Formula	System	Functional	Remark	Solute contribution to the specific grain boundary resistance [fΩ m²]	Areal resistance [fΩ m²]	R̄ [%]	Landauer–Büttiker conductance per unit area [×10¹⁵ S/m²]
Al at the Σ13 (431)[-111] symmetric tilt grain boundary in bcc Mo	substituting for Mo, 3.95 solute atoms per nm²	r2SCAN + Landauer transport	this method missed its lab check on pure metals' clean boundaries; may not be converged	0.278	1.09	56.3	0.5170
intergranular C in hcp Ru (Σ7 (0001) twist boundary)	interstitial, 0.75 solute atoms/nm²	LAK + Landauer transport	the same calculation in r2SCAN missed its lab check on pure metals' clean boundaries; the solute changed the boundary's structure; may not be converged	-0.027	0.606	50.7	0.8356
Zn at the Σ17 (410)[001] symmetric tilt grain boundary in fcc Cu	Cu-site substitution, solute areal density 3.79 nm⁻²	LAK + Landauer transport	the same calculation in r2SCAN missed its lab check on pure metals' clean boundaries; may not be converged	-0.012	0.121	12.1	0.9966